Compound, Symmetry, Case, Method, Remark, Result
trigonal TaNbVN3, "P3m1, No. 156", "C_N defect (next to 3 Nb and 3 Ta), 16.7% C doping", HLE17, -, 589 nm reflectivity 45.28 %; 589 nm refractive index 3.921; k at 589 nm 2.109; 193 nm refractive index 2.106; k at 193 nm 2.595
VCo3Si5, I-4m2, "Ni substituting for Co (next to 8 Si), 1 in 12", AM05, doubtful: it includes the strain energy of another functional's geometry, ΔE_sub 0.0 eV